First-principles data

| Crystal | Space group | Case | Method | Remark | Calculated Eg [eV] |
|---|---|---|---|---|---|
| C22H18N4O6S2 | P21/c | +0.5% uniaxial strain along [100] | CAM-B3LYP | doubtful: the k-mesh, or the interpolation on it, may be too coarse | 4.48 |
| RbHfBr3 | P63/mmc | - | M06-SX | - | 0.00 |
| MgTeMoO6 | P21212 | - | HSE06 | - | 4.18 |
| C5H5NTe3 | P-1, #2 | +1.2% biaxial strain in the (001) plane | HSE06+D3(BJ) | - | 0.82 |
| C8H6N2O2S4 | P-1 | at 4 GPa | r²SCANh | - | 1.36 |
| intermetallic MoIr5 | Cmmm, #65 | - | BEEF-vdW | - | 0.00 |
| Fe5Cd | Cmmm | - | HISS | - | 0.00 |
| palladium platinum copper oxide (PdPtCu2O4) | P2/m, #10 | - | BEEF-vdW | - | 0.00 |